Calculated properties

According to r2SCAN, against HSE06's band edges, N_O in Sc₄Ti₃O₁₂ (P1̄) has a classical carrier capture barrier ΔEb of 0.69 eV. At the r2SCAN, against HSE06's band edges level, C_N in cation-ordered orthorhombic zinc titanium nitride shows a classical carrier capture barrier ΔEb of 2.66 eV.